Computed values

* Mo(110), with half a layer of O in threefold hollows (2×1), surface Mo atom (bonded to 2 O and 10 Mo, and to O of the adsorbate; 1.1 Å below the adsorbate-free surface's top heavy atom; Mo-O 2.03 to 2.09 Å, Mo-Mo 2.67 to 3.15 Å, Mo-adsorbate O 2.27 Å) beside intact adsorbed hexafluoroacetylacetone (enol), coverage 0.89 per nm²: PBEsol ΔSCF on r2SCAN+rVV10 geometries (remark: its lab check passed, but had no case like this; at best metastable, as a reacted form is lower) core-level Mo 3d5/2 binding energy (from the Fermi level, calibrated to one measured line) 228.29 eV, core-level Mo 3d5/2 binding-energy shift (relative to the substrate's own line) 0.40 eV